DFT results

Sr3NbN3 [P63/m]; r2SCAN; principal EFG component Vzz at the Sr site: 9.62 ×10²¹ V/m²; Sr quadrupolar asymmetry parameter ηQ: 0.21; abs(CQ) for Sr: 71.0 MHz; highest Sr NQR frequency: 11.8 MHz; principal EFG component Vzz at the Nb site: 29.0 ×10²¹ V/m²; Nb quadrupolar asymmetry parameter ηQ: 0.00
RbCuPtSe₃ [P2₁/m, No. 11]; r²SCAN+rVV10; Drude plasma energy ħΩ_p: 1.13 eV; RMS Fermi velocity: 2.02 ×10⁵ m/s; resistivity–mean free path product (ρλ): 83.8 ×10⁻¹⁶ Ω m²; smallest principal plasma frequency: 0.20 eV; maximum plasma energy ħω_p: 1.82 eV; ρλ product along the best axis: 34.8 ×10⁻¹⁶ Ω m²
Ce2Pt4BeSi3 [P-4m2]; r2SCAN; Ce 5d PDOS per atom integrated over occupied states: 2.3; centroid of the occupied Ce 5d PDOS (EF = 0): -2.91 eV; Ce 4f PDOS per atom integrated over occupied states: 1.1; centroid of the occupied Ce 4f PDOS (EF = 0): -0.44 eV; Pt 5d PDOS per atom integrated over occupied states: 8.9; centroid of the occupied Pt 5d PDOS (EF = 0): -4.22 eV
BaCa₆O(AsO₄)₄ [R-3m, No. 166]; r2SCAN; avg. Bader charge (Ba): 1.71 e; avg. Bader charge (Ca): 1.63 e; avg. Bader charge (As): 2.80 e; avg. Bader charge (O): -1.33 e
Y4Mg3Co [P4/mmm]; r2SCAN; Drude plasma energy ħΩ_p: 3.09 eV; RMS Fermi velocity: 3.69 ×10⁵ m/s; resistivity–mean free path product (ρλ): 21.7 ×10⁻¹⁶ Ω m²; smallest principal plasma frequency: 2.30 eV; maximum plasma energy ħω_p: 3.41 eV; ρλ product along the best axis: 18.6 ×10⁻¹⁶ Ω m²
BaPd4CuSb2 [R-3m]; r2SCAN; g(EF): 0.60 per eV per atom
Ca₂AuZn₂P₃ [P6₃/mmc, No. 194]; r2SCAN; Fermi-level DOS projected onto Ca 3d orbitals (per eV per Ca atom): 0.084; Fermi-level DOS projected onto Au 5d orbitals (per eV per Au atom): 0.025; Fermi-level DOS projected onto Zn 3d orbitals (per eV per Zn atom): 0.002; Fermi-level DOS projected onto P 3p orbitals (per eV per P atom): 0.037
K₂CdZn₂S₄ [C2/m, No. 12]; r2SCAN; principal EFG component Vzz at the K site: 0.65 ×10²¹ V/m²; K quadrupolar asymmetry parameter ηQ: 0.92; abs(CQ) for K: 0.943 MHz; highest K NQR frequency: 0.534 MHz; principal EFG component Vzz at the Cd site: 18.6 ×10²¹ V/m²; Cd quadrupolar asymmetry parameter ηQ: 0.08
Ag₃BS₃ [C2/c, No. 15]; r2SCAN; n-type DOS effective mass: 0.38 m_e; effective density of states for electrons at T = 300 K: 6e+18 cm⁻³; gap to the next-higher conduction band: 0.60 eV; mh*: 1.4 m_e; valence-band density-of-states effective mass: 3.1 m_e; NV (300 K): 1.3e+20 cm⁻³
Hf₄C₂Bi [R-3m, No. 166]; r2SCAN; Hf 5d PDOS per atom integrated over occupied states: 2.9; centroid of the occupied Hf 5d PDOS (EF = 0): -2.91 eV; C 2p PDOS per atom integrated over occupied states: 3.3; centroid of the occupied C 2p PDOS (EF = 0): -3.88 eV; Bi 6s PDOS per atom integrated over occupied states: 1.7; centroid of the occupied Bi 6s PDOS (EF = 0): -11.95 eV
PaIBr [C2/m, No. 12]; r²SCAN+rVV10; electron effective mass parallel to the layers: 4.6 m_e; n-type DOS effective mass: 13 m_e; effective density of states for electrons at T = 300 K: 1.2e+21 cm⁻³; energy offset of the next same-spin conduction band: 0.01 eV; mh*: 2.5 m_e; in-plane hole effective mass: 2.1 m_e
La₂InGe₂ [P4/mbm, No. 127]; r2SCAN; bulk elastic modulus: 61 GPa